Calculated properties

| crystal | symmetry | case | theory | remark | result |
|---|---|---|---|---|---|
| gaseous Rh(iPr-amd)(C2H4)2 | - | iPr-amd: N,N'-diisopropylacetamidinato | PBE0-D3(BJ) | - | shortest centre–ligand Rh–N bond length 2.085 Å; d_max(Rh-N), center to ligand 2.090 Å; shortest centre–ligand Rh–C bond length 2.104 Å; d_max(Rh-C), center to ligand 2.120 Å; IAO atomic charge at the Rh center 0.64 e; Q_Bader of the central Rh 0.65 e |
| gaseous BH(NHMe)2 | - | name: bis(methylamino)borane | ωB97M-V//ωB97X-D3(BJ) | - | cation relaxation energy (E_relaxed − E_neutral geometry) -0.20 eV |
| reaction Ru(Me-amd)2(CO)2* + H* → Ru(Me-amd)(CO)2* + HMe-amd* on Ru/Si-terminated CsCl-type RuSi(110) | - | HMe-amd: N,N'-dimethylacetamidine, Me-amd: N,N'-dimethylacetamidinate | optB88-vdW//rev-vdW-DF2 | this method puts whole depositions too far uphill | reaction energy E_rxn, non-interacting separate adsorbates -2.45 eV |
| SiH4 on clean GaP(110) | - | molecular adsorbate, areal density 0.80 nm⁻² | r2SCAN+rVV10 | - | shortest H_ads–Ga_surf bond distance 2.05 Å; largest Δd(Si-H) on adsorption 0.031 Å |
| one W atom filling a single Ti vacancy 5.1 Å beneath the Si/Ti-terminated (0001) facet of Ti5Si3 | - | - | rev-vdW-DF2 | this method missed its lab check on pure metals | energy to replace one titanium atom with tungsten using the elemental solids as reservoirs 1.02 eV |
| Ta2Si (ditantalum silicide) | I4/mcm, No. 140 | randomly distributed substitutional Ta on Si sites, 6.2 defects per 100 lattice sites, i.e. 19% of the Si sublattice | GGA-PBEsol | many defects may have changed form on relaxing | typical Si–Si nearest-neighbor distance 2.52 Å; typical nearest-neighbor distance from Si to Ta 2.60 Å; typical Ta–Ta nearest-neighbor distance 2.75 Å |
| isolated neutral La–Ta diatomic system | - | lowest-lying electronic state obtained | scalar-relativistic r2SCAN | - | HOMO eigenvalue at an interatomic distance of 0.4 Å -3.75 eV; HOMO eigenvalue at an interatomic distance of 0.45 Å -5.05 eV; HOMO eigenvalue at an interatomic distance of 0.5 Å -4.98 eV; HOMO eigenvalue at an interatomic distance of 0.6 Å -2.17 eV; HOMO eigenvalue at an interatomic distance of 0.7 Å -3.39 eV; HOMO eigenvalue at an interatomic distance of 0.8 Å -4.22 eV |
| rhombohedral lanthanum aluminate | - | H-on-O substitution | r²SCAN | - | hydrogen Bader net charge at a total defect charge of +1 -0.76 e |
| gaseous Nb(NH2)3 | - | name: triamidoniobium | B2GP-PLYP-D3(BJ)//ωB97X-D3(BJ) | not checked against measurements; a ground state's spin is unsure | EA (adiabatic) 0.14 eV; anion VDE 0.72 eV |
| gas-phase ligand exchange Pt(CH3)3Cp + BH3 → PtH(CH3)2Cp + BH2CH3 | - | - | ωB97M-V//ωB97X-D3(BJ) | not checked against measurements | reaction enthalpy ΔHr (298 K) -71.8 kJ/mol; ΔrG(100 °C, 1 bar) -78.8 kJ/mol; ΔrG(200 °C, 1 bar) -81.0 kJ/mol; ΔrG(300 °C, 1 bar) -83.2 kJ/mol; ΔrG(400 °C, 1 bar) -85.4 kJ/mol |
| amorphous multicomponent oxide with In, Ga and Zn cations in a mole ratio of 2:1:2 | - | Zn atom (bonded to 4 O; 3.46 Å from the defect) at interstitial H (charge -1; as H on metal; nearest metals Zn at 1.6 Å, In at 2.0 Å, Zn at 2.8 Å, Zn at 3.5 Å and Zn at 3.6 Å) | LAK on r2SCAN geometries | such values missed their lab check; a learned potential made the glass; usually not the lowest form at this charge | ⁶⁷Zn quadrupole coupling constant (C_Q) 19.9 MHz |
| the reaction SiH2Cl* → SiH2* + Cl* on Ni/Si-terminated NiSi(111) | - | - | harmonic transition-state theory on rev-vdW-DF2 | this method missed its lab check on barriers | log10(kf/s⁻¹) at 200 °C 8.7; log10(kf/s⁻¹) at 300 °C 9.3; log10(kf/s⁻¹) at 400 °C 9.8; common logarithm of the rate constant of the back reaction in s⁻¹ per site, at 300 °C and unit coverages 5.2 |